formula	space group	functional	CIE L*	redness (a*)	yellowness (b*)	CIELAB chroma C*
Pt6Y2Ge	P-3m1	r2SCAN	77	4	-1	4
GaPd6Ba2B	R-3m	r2SCAN	77	0.00	3	3
SnY5S5	C2/m	r²SCAN+rVV10	57	5	4	6
SnRh4Y3	R-3m	r2SCAN	70	2	3	4
InRhRu2Sc4	R-3m	r2SCAN	72	4	6	7
AlPtTi2	Immm	r2SCAN	77	-2	0.00	2
AgPdSb4	P21/c	r2SCAN	84	0.00	-2	2
CoFe4Si	P4/mmm	r2SCAN	81	-1	8	8
Sn3AlZr2	Amm2	r2SCAN	77	0.00	-1	1
AuAgPt	C2/m	r2SCAN	83	-1	4	4
Al3PdNi2Hf3	P-62m	r2SCAN	81	0.00	1	1
RhFe15	Pm-3m	r2SCAN	78	0.00	4	4